Calculated properties

crystal & space group & system & theory & remark & result \\
\hline
orthorhombic SnSe & No. 62 & 2D form, 2L & rev-vdW-DF2 & doubtful & hole mass (harmonic mean over directions) 0.191 m_e \\
VNbSe4 & P2/m & sheet, 1 layer & vdW-DF-cx & - & net magnetic moment 0.2 μB per atom \\
BiSbTe3 & - & neutral Te vacancy (next to 3 Bi and 3 Sb) in a sheet, 35-atom cell & HSE06 & doubtful & ionization potential 5.2 eV \\
ZnCd5S6 & P31m & - & GGA-PBEsol & - & highest zone-centre vibration of the computed cell 309.7 cm⁻¹; energy of mixing from ZnS and CdS in the P63mc structure 4.637 meV/atom \\